tetragonal Ba₃La₂Cu₄O₁₀ (I4mm) by r²SCAN => volume per atom 14.8 A^3/atom